Calculations on ordered Ge0.25Si0.75O2 (space group C2/m, #12) (ε_biax = -2.4% in the (001) plane) with HSE06@PBE yield a calculated direct band gap of 6.483 eV.